{"formula": "amorphous SiO2 with 4.1 Si-CH3 groups/nm²", "case": "C atom (in a molecule with no bond to the surface; bonded to 2 H, C and Si) of intact adsorbed Si(nPr)(OMe)3, surface coverage 0.69 nm⁻²", "xc": "HSE06 ΔSCF on r2SCAN+rVV10 geometries", "remark": "not checked against measurements; one small patch, and a learned potential made the glass", "core-level C 1s binding-energy shift (relative to C bonded to 2 H, C and Si in gaseous Si(nPr)(OMe)3) [eV]": -0.74}